Calculated properties

According to r2SCAN+SOC, a neutral N antisite on the C site in tetragonal Zr2NbCN2 (I4/mmm) (vs. pure elements, 30 atoms/cell) (remark: doubtful: it includes the strain energy of another functional's geometry) has an E_form of -1.17 eV.